Within PBEsol ΔSCF on r2SCAN+rVV10 geometries, a C atom (bonded to 3 H and C) of intact adsorbed HNEtMe on bare Mo(110) slab (adsorbed at a surface density of 0.89 × 10¹⁴ per cm²) (remark: its lab check passed, but had no case like this) is found to have a binding energy of the C 1s photoemission line (zero at the Fermi level, calibrated using one measured line) of 284.91 eV.
The reaction H2O(g) + H* → OH* + H2(g) (exchange with a surface group; the molecule's H atom bonds to the surface group's H atom, and the rest of the molecule stays on the surface) at a surface Al atom on H-precovered AlN(0001) (3/4 ML H, 1.00 nm² supercell) was studied in ωB97M-V//r2SCAN+rVV10 (remark: not checked against measurements; a higher saddle may lie on the way; the saddle covers only a later part of the step; the saddle covers only part of the step; the saddle may be that of another motion), where its activation energy of the reverse reaction starting from the adsorbed products equals 0.01 eV.
Within ωB97M-V/SMD//B3LYP-D4, aqueous-phase scission of the molybdenum–oxygen bond in MoO2(OH)-OMoO2OH (a molecular model for MoO3) by HF (4 added explicit waters, c(etchant) = 1 mol/L, via initial addition of the new group to the metal) (remark: this method missed its lab check; the metal has fewer neighbors than in many solids, so may react far more easily than its film; the metal may hold too few waters; ωB97M-V's barriers on metals are below measured ones; forms with a further bridge, which can be much lower, were left out) is found to have a ΔG‡ at 25 °C (maximum rise in G from the reactants or any prior minimum) of 55.1 kJ mol⁻¹ and a log10 of the pseudo-first-order Eyring rate constant per bond in s⁻¹ at 25 °C and 1 mol/L etchant of 3.1.
Within ωB97M-V/SMD//B3LYP-D4 with no outer waters, [Fe(C2H8N2)2(H2O)2]2+ in water (octahedral, quintet, ligand bound by 4 amine N; ligand, in any protonation state: ethylenediamine) is found to have a q_IAO(Fe) of 1.37 e, a mean intrinsic atomic orbital charge per ethylenediamine ligand of 0.24 e, a mean IAO partial charge on the H₂O ligands of 0.08 e, a highest IAO charge on any H atom of 0.431 e and an unpaired spin population on the Fe atom of 3.77.